{"formula": "Sn2GeSiO8", "sg": "P2/m", "xc": "rVV10", "theoretical band gap [eV]": 1.10}
{"formula": "Pb3Sn2S5", "sg": "C2/m", "xc": "HSE06", "theoretical band gap [eV]": 0.46}
{"formula": "Hf5NbC6", "sg": "C2/m", "case": "(010) surface, thickness t = 4.9 Å", "xc": "PW91", "theoretical band gap [eV]": 0.00}
{"formula": "rock-salt strontium monoselenide", "sg": "Fm-3m", "case": "(110) surface, thickness t = 6.6 Å", "xc": "HSE06@PBE", "theoretical band gap [eV]": 2.01, "measured": "bulk SrSe (NaCl type, Fm-3m): band gap = 3.81 eV (single crystal, 2 K, indirect, X conduction band to Gamma valence band)"}
{"formula": "Ga4Se3S", "sg": "Cm", "xc": "HSE06@PBE", "theoretical band gap [eV]": 1.90}
{"formula": "zinc-blende SnGe", "case": "(110) surface, 10.8 Å thick hydrogen-passivated film", "xc": "HSE06", "theoretical band gap [eV]": 1.18}
{"formula": "TaSi", "sg": "P63/mmc", "case": "(0001) surface, thickness t = 4.9 Å", "xc": "r2SCAN", "theoretical band gap [eV]": 0.00}
{"formula": "caesium monofluorophosphate", "sg": "Pnma", "xc": "HSE06@PBE", "theoretical band gap [eV]": 6.36}
{"formula": "SnGe2Se2Te", "sg": "P3m1", "xc": "PBEsol", "theoretical band gap [eV]": 0.37}
{"formula": "Cd3SeTe2", "sg": "I-4m2", "case": "(100) surface, thickness t = 4.5 Å", "xc": "PBEsol", "theoretical band gap [eV]": 1.77}
{"formula": "dhcp cobalt metal", "case": "(0001) surface, thickness t = 14.1 Å", "xc": "PBEsol", "theoretical band gap [eV]": 0.00, "measured": "bulk Co (A1, Fm-3m): band gap = 0 eV (metallic, no gap)"}
{"formula": "InAl2P3", "case": "(010) thin film, thickness ≈ 12 Å, indexed as {110} in the underlying cubic cell, Sb substituted for the outermost P", "xc": "HSE06@PBE", "theoretical band gap [eV]": 0.88}
{"formula": "rock-salt zinc monoxide", "sg": "Fm-3m", "xc": "HSE06", "theoretical band gap [eV]": 2.65, "measured": "ZnO (hexagonal): band gap = 3.3 eV (298 K, direct, approximate)"}
{"formula": "SnPb2Se2Te", "sg": "Immm", "xc": "r2SCAN", "theoretical band gap [eV]": 0.00}
{"formula": "Pb3Se2Te", "sg": "C2/c", "case": "(010) surface, thickness t = 19.8 Å", "xc": "HSE06", "theoretical band gap [eV]": 0.83}
{"formula": "potassium fluoride", "case": "(110) thin film, t ≈ 11 Å, outermost K atoms replaced with Ag", "xc": "HSE06", "theoretical band gap [eV]": 3.87}